Simulation summary

| Compound | Symmetry | Case | Method | Adsorption energy of whole H2O by a learned potential, which relaxed the structures [eV] |
|---|---|---|---|---|
| Pd₇Tl(001) slab | P4/mmm | - | PET-MAD | -0.48 |
| Hf5N6 | P-3m1 | (0001) surface | PET-MAD | -0.49 |